Simulation summary

interface-near V_Si beneath pseudomorphically strained Ge on Si(001), 3.4 Å into the Si from interface 1, at a site bonded to 4 Si by HSE06 (remark: one site in one model; one charge is only metastable; a nearby site is lower; a lower state of another sort isn't counted; the defect moves or rebonds away from this site; this method missed its lab check; includes rebonding) => E − E$_{v}$ of Ge for the vertical 0 → -1 transition 0.01 eV, E$_{rel}$ (q: 0 → -1, after the vertical transition) 0.24 eV, total mass-weighted displacement, 0/-1 9.7 amu^½ Å